A surface Hf atom (bonded to 4 F and 4 O; 2.2 Å below the adsorbate-free surface's top heavy atom) beside reacted AlMe3 (split into CH3Al (on F) and C2H6 (with no bond to the surface)) on monoclinic HfO$_2$ (-111) surface after fluorination (18.3 × 10¹⁴ F atoms/cm²) (θ = 0.76 nm⁻²) was studied in PBEsol ΔSCF on r2SCAN+rVV10 geometries (remark: its lab check passed, but had no case like this; the surface is metastable, as it has a lower form; other products may be lower; less sure, as electrons probably drifted into a level that the hole pulls down; less sure for a transition metal in a compound), where its E$_B$(Hf 4f7/2) − E$_B$(substrate Hf 4f7/2) equals 1.03 eV. Within RPBE on rescaled rev-vdW-DF2 geometries, the Al$_3$Ti(110) slab with one Sb atom substituted at the Ti site 1.3 Å below its Al-terminated surface (structural relaxation displaces antimony from the site) (remark: the same calculation in rev-vdW-DF2 missed its lab check on pure metals) is found to have a substitutional incorporation energy (Sb source: gaseous SbH$_3$ minus 3/2 H$_2$, Ti sink: crystalline Ti) of 0.64 eV and a segregation energy relative to the equivalent site 4.0 Å below the surface (negative if this site is favored) of -0.70 eV. Within r²SCAN, a Zn atom (bonded to 4 O at 1.94 to 2.04 Å) in reduced-density amorphous InGaZnO$_4$ (ρ = 5.24 g cm⁻³) (melt-quench model no. 7, without defects) (remark: such values missed their lab check; a learned potential made the glass) is found to have a QCC C_Q for Zn-67 of -8.7 MHz and a η$_Q$ of 0.43. The vacancy–H complex (Va$_{Si}$–H$_{i}$) in α-quartz SiO$_2$ (charge 0, spin 1/2, about C1 symmetry, nucleus: Si with 4 O at 1.60 to 1.61 Å, 4.09 Å from the atom with the most spin) was studied in PBEsol on HSE06 geometries (remark: the isotropic part lacks core polarization), where its ²⁹Si isotropic hyperfine coupling constant equals -0.56 MHz and its anisotropic ²⁹Si hyperfine constant b (A∥ = a + 2b) equals -0.25 MHz. Within r2SCAN+rVV10, sphalerite-type AlN with Zn and Zr occupying 4.17% and 4.17% of the cation sublattice, respectively (unstressed, disorder represented by a single Al$_{44}$Zn$_2$Zr$_2$N$_{48}$ quasirandom cell) is found to have an average AIM (Bader) charge of Al of 2.49 e, an average AIM (Bader) charge of Zr of 2.27 e, an average AIM (Bader) charge of Zn of 1.07 e and an average AIM (Bader) charge of N of -2.42 e. Ru(chd) adsorbed on Ru(0001) precovered with 1.9 C6H6 per nm² (1.59 nm² cell, chd: 1,3-cyclohexadiene) was studied in rev-vdW-DF2, where its minimum Ru(ads)-Ru(surf) bond distance equals 2.36 Å, its longest intra-adsorbate Ru-C bond length equals 2.23 Å and its length of the longest C-C bond within the adsorbed species equals 1.54 Å. The etch step (*Si)SiF3 + HCl(g) → *SiH + SiClF3(g) (HCl breaking the last Si-Si back bond) on Si(111), with one H on each top Si atom (1.15 nm² cell) was studied in r2SCAN+rVV10, where its new Si-H bond length in the product equals 1.49 Å. The band of the rock of CH3 bonded to Si (mixed with the antisymmetric Si-C stretch of CH3 bonded to Si; the 2nd highest in wavenumber of 3 such; 2 modes per cell) at the reacting site after the step SiMe3(NMe2) → SiMe3* + NMe2* on clean α-Al$_2$O$_3$(0001) surface (supercell cross-section 1.4 nm²) was studied in r2SCAN+rVV10 (remark: not checked against measurements; the product may have lower forms), where its IR intensity per cell with the field normal to the surface equals 0.8 km/mol.